Simulation summary

Zr2PbSi3 (C2/m) was studied in rSCAN, where its electronic density of states near the Fermi level (within about 0.4 eV) equals 0.312 states/eV per atom.